[GGA-PBEsol] Mg2GaSbN4 in Pmn21: cell volume per atom = 12.9 Å^3/atom